First-principles data

[GAM] ZnMoF6 (R-3): maximum atom-resolved spin moment = 1.758 Bohr magnetons